Simulation summary

We ran HSE06 on interstitial H near the interface of SiO2 with the polar 4H-SiC faces, (0001) and (000-1) (1.2 Å into the amorphous SiO2 from interface 1, the Si face, (0001), of 4H-SiC against SiO2, bonded to 1 C at charge +2, bonded to 1 Si at charge -1) (remark: one site in one model) and found that its net spin polarization N↑ − N↓ in charge state 0 is 1 Bohr magnetons, its minimum bond length at the H atom (H–C bond), charge state 0 is 1.094 Å, its IAO-based partial atomic charge on H at total charge 0 is 0.20 e and its Hirshfeld spin moment of the Si atom carrying the most spin, charge state 0 is 0.53 Bohr magnetons.
When O on S's site beside O on S's site in the same plane in free-standing monolayer 2H-MoS2 is calculated with HSE06 (remark: such sites, shapes and spins missed their lab check), the total spin moment, charge state +1 is 1 Bohr magnetons and the total spin moment, charge state 0 is 0.0 Bohr magnetons.
We ran HSE06 on an O vacancy with added H and F near the interface of amorphous SiO2 on amorphous InGaZnO4 (model 2) (5.7 Å into the amorphous SiO2 from interface 1) (remark: one site in one model) and found that its net spin polarization N↑ − N↓ in charge state 0 is 0.00 Bohr magnetons.
We ran HSE06 on H_i close to the Si(001)–SiO2 boundary (7.1 Å into the Si from interface 1, bonded to 2 Si at charge +1, bonded to 1 Si at charge -1) (remark: one site in one model) and found that its net spin polarization N↑ − N↓ in charge state 0 is 1 Bohr magnetons, its minimum bond length at the H atom (H–Si bond), charge state 0 is 1.621 Å, its IAO-based partial atomic charge on H at total charge 0 is -0.10 e and its Hirshfeld spin moment of the Si atom carrying the most spin, charge state 0 is 0.22 Bohr magnetons.
We ran HSE06 on O adatom on a freestanding h-BN monolayer (remark: such sites, shapes and spins missed their lab check) and found that its total spin moment, charge state -1 is 1 Bohr magnetons, its nearest-neighbor O–B distance in charge state -1 is 1.45 Å, its Bader charge of the O atom in charge state -1 is -0.91 e, its total spin moment, charge state -2 is 0.0 Bohr magnetons, its nearest-neighbor O–B distance in charge state -2 is 1.50 Å and its Bader charge of the O atom in charge state -2 is -1.60 e.
We ran r²SCAN on interstitial Ag in a-Si:H with 10 at.% H (charge +1, mean over cells) (remark: a learned potential made the glass) and found that its saddle-point net spin moment for migration is 0 Bohr magnetons, its d_min(Ag–X), X = any atom, migration saddle point is 2.07 Å and its E_strain(TS) of the amorphous host, migration is 0.27 eV.
When defect complex of W_Ga and H near the interface of amorphous HfO2 on amorphous InGa3Zn2O8 (5.8 Å into the amorphous InGa3Zn2O8 from interface 1) is calculated with HSE06 (remark: one site in one model), the net spin polarization N↑ − N↓ in charge state +3 is 1 Bohr magnetons and the Hirshfeld spin moment of the W atom carrying the most spin, charge state +3 is 0.75 Bohr magnetons.
We ran HSE06 on Sn on Hf's site in free-standing monolayer 1T-HfS2 (remark: such sites, shapes and spins missed their lab check) and found that its total spin moment, charge state +2 is 0.0 Bohr magnetons, its nearest-neighbor Sn–S distance in charge state +2 is 2.48 Å, its Bader charge of the Sn atom in charge state +2 is 1.72 e, its total spin moment, charge state 0 is 0.0 Bohr magnetons, its nearest-neighbor Sn–S distance in charge state 0 is 2.56 Å and its Bader charge of the Sn atom in charge state 0 is 1.75 e.
When an O vacancy near the interface of HfO2/SiO2 on the (001) surface of Si (1.1 Å into the amorphous HfO2 from interface 2, the first interface of SiO2 with HfO2, at a site bonded to 3 Hf) is calculated with HSE06 (remark: one site in one model), the net spin polarization N↑ − N↓ in charge state +2 is 0.00 Bohr magnetons and the minimum Hf–Hf distance across the vacancy (q = +2) is 3.66 Å.
We ran HSE06 on 2% biaxially tensile-strained free-standing ML 2H-WSe2 containing one Cl_Se defect (remark: such sites, shapes and spins missed their lab check) and found that its total spin moment, charge state +1 is 0.0 Bohr magnetons, its nearest-neighbor Cl–W distance in charge state +1 is 2.47 Å, its Bader charge of the Cl atom in charge state +1 is -0.58 e, its total spin moment, charge state 0 is 1 Bohr magnetons, its nearest-neighbor Cl–W distance in charge state 0 is 2.48 Å and its Bader charge of the Cl atom in charge state 0 is -0.60 e.
We ran HSE06 on H interstitial (H_i) near the interface, o-Hf0.5Zr0.5O2(100) on a-SiO2 (4.1 Å into the orthorhombic Hf0.5Zr0.5O2 from interface 1, bonded to 1 O at charge +1, bonded to 1 Hf + 1 Zr at charge -1) (remark: one site in one model) and found that its net spin polarization N↑ − N↓ in charge state +1 is 0.00 Bohr magnetons, its minimum bond length at the H atom (H–O bond), charge state +1 is 0.964 Å and its IAO-based partial atomic charge on H at total charge +1 is 0.35 e.
When oxygen vacancy near the GeO2/Ge(001) interface (3.5 Å into the amorphous GeO2 from interface 2, at a site bonded to 2 Ge) is calculated with HSE06 (remark: one site in one model), the net spin polarization N↑ − N↓ in charge state -1 is 1 Bohr magnetons, the minimum Ge–Ge distance across the vacancy (q = -1) is 3.25 Å and the Hirshfeld spin moment of the Ge atom carrying the most spin, charge state -1 is 0.30 Bohr magnetons.
When an O vacancy with extra H and F, near the a-Al2O3/a-InGaZnO4 interface (1.5 Å into the amorphous InGaZnO4 from interface 1) is calculated with HSE06 (remark: one site in one model), the net spin polarization N↑ − N↓ in charge state +2 is 0.00 Bohr magnetons.
When missing O atom near the interface of amorphous HfO2 with amorphous Al2O3 (1.0 Å into the amorphous Al2O3 from interface 2, at a site bonded to 2 Al + 1 Hf) is calculated with HSE06 (remark: one site in one model), the net spin polarization N↑ − N↓ in charge state +2 is 0.00 Bohr magnetons and the minimum Al–Al distance across the vacancy (q = +2) is 2.99 Å.
We ran HSE06 on an N vacancy with added F near the interface of pseudomorphic Al0.25Ga0.75N on GaN(0001) (1.6 Å into the GaN from interface 1, the Ga face, (0001), of GaN against Al0.25Ga0.75N) (remark: one site in one model) and found that its net spin polarization N↑ − N↓ in charge state +1 is 1 Bohr magnetons, its minimum bond length at the F atom (F–Ga bond), charge state +1 is 2.049 Å, its IAO-based partial atomic charge on F at total charge +1 is -0.43 e and its Hirshfeld spin moment of the Ga atom carrying the most spin, charge state +1 is 0.34 Bohr magnetons.
We ran HSE06 on a Si dangling bond (backed by three Si, a centre of the Pb family) near the interface of Si0.75Ge0.25(110)/SiO2 interface with Si0.75Ge0.25 pseudomorphically strained to Si (1.0 Å into the Si0.75Ge0.25 from interface 1) (remark: one site in one model) and found that its net spin polarization N↑ − N↓ in charge state 0 is 1 Bohr magnetons, its Si–Si bond length, the shortest bond of the Si atom, in charge state 0 is 2.324 Å, its IAO-based partial atomic charge on Si at total charge 0 is -0.10 e and its Hirshfeld spin moment of the Si atom carrying the most spin, charge state 0 is 0.57 Bohr magnetons.
When an O vacancy with added S near the interface of amorphous Al2O3 on amorphous InGa3Zn2O8 (0.7 Å into the amorphous Al2O3 from interface 1) is calculated with HSE06 (remark: one site in one model), the net spin polarization N↑ − N↓ in charge state +1 is 1 Bohr magnetons, the minimum bond length at the S atom (S–Al bond), charge state +1 is 2.306 Å, the IAO-based partial atomic charge on S at total charge +1 is -0.08 e and the Hirshfeld spin moment of the S atom carrying the most spin, charge state +1 is 0.56 Bohr magnetons.
When Cu-for-Mo substitution in a freestanding 2H-phase MoTe2 monolayer is calculated with HSE06 (remark: the spin is unsure; such sites, shapes and spins missed their lab check), the total spin moment, charge state +2 is 3 Bohr magnetons and the total spin moment, charge state +1 is 4 Bohr magnetons.
When missing O atom near the interface of amorphous HfO2 with amorphous In3GaZn2O8 (5.5 Å into the amorphous HfO2 from interface 2, at a site bonded to 3 Hf) is calculated with HSE06 (remark: one site in one model), the net spin polarization N↑ − N↓ in charge state +2 is 0.00 Bohr magnetons and the minimum Hf–Hf distance across the vacancy (q = +2) is 3.54 Å.
When interstitial hydrogen near the interface between amorphous Al2O3 and bixbyite In2O3(001) (4.9 Å into the amorphous Al2O3 from interface 2, bonded to 1 O at charge +1, bonded to 2 Al at charge -1) is calculated with HSE06 (remark: one site in one model), the net spin polarization N↑ − N↓ in charge state 0 is 1 Bohr magnetons, the IAO-based partial atomic charge on H at total charge 0 is 0.08 e and the Hirshfeld spin moment of the H atom carrying the most spin, charge state 0 is 0.61 Bohr magnetons.
We ran HSE06 on near-interfacial V_O defect containing 2 added H atoms, a-HfO2 on a-InGaZn4O7 (1.0 Å into the amorphous HfO2 from interface 1) (remark: one site in one model) and found that its net spin polarization N↑ − N↓ in charge state +2 is 0.00 Bohr magnetons.
We ran HSE06 on an O vacancy with 2 La in place of 2 Hf beside it near the interface of monoclinic HfO2(001) on amorphous SiO2 (0.7 Å into the monoclinic HfO2 from interface 1) (remark: one site in one model) and found that its net spin polarization N↑ − N↓ in charge state +2 is 0.00 Bohr magnetons.
When an O vacancy with added 2 H near the interface of amorphous Al2O3 on amorphous InGaZn4O7 (0.1 Å into the amorphous Al2O3 from interface 1) is calculated with HSE06 (remark: one site in one model), the net spin polarization N↑ − N↓ in charge state +2 is 0.00 Bohr magnetons.
When O_i close to the Si(001)–Si4O5N2 boundary (0.5 Å into the amorphous Si4O5N2 from interface 2, bonded to 2 Si at charge 0) is calculated with HSE06 (remark: one site in one model; the defect moves or rebonds away from this site), the net spin polarization N↑ − N↓ in charge state 0 is 0.00 Bohr magnetons, the minimum bond length at the O atom (O–Si bond), charge state 0 is 1.611 Å and the IAO-based partial atomic charge on O at total charge 0 is -0.90 e.